Within r²SCAN, Nb4WBe2Si [I4/mcm] is found to have a total magnetic moment per atom of 0.0 μB per atom.

zinc-blende gallium phosphide was studied in PBEsol, with the gap widened to HSE06's, where its high-frequency dielectric constant with the band gap corrected to the HSE06 value equals 9.4 and its static dielectric constant ε0 with a scissor correction to the HSE06 gap equals 11.5.

Within r2SCAN+U, W5TeO18 [#147] is found to have a shear elastic modulus of 93 GPa and a modulus of elasticity in tension of 189 GPa.

Within r²SCAN, a (01-15)-oriented La2CuFeO6 surface [#148] (remark: may be polar) is found to have a surface energy per unit area of 1.3 J m⁻².